Formula, Case, Method, Remark, Pt 4f CLS vs. the same atom with the defect absent [eV]
amorphous HfO2 between Pt(111) electrodes, Pt atom (bonded to 1 O at 2.00 Å and 9 Pt at 2.61 to 2.99 Å; bonded to the added O; 2.3 Å into the electrode from the electrode's outer plane) at interstitial O (2.9 Å into the electrode from the electrode's outer plane) in a stack, r²SCAN ΔSCF, "atoms' shifts narrowly missed their lab check; one small model of the interface; the stack has a lower, rebuilt form; includes a wider rearrangement of the stack", 0.57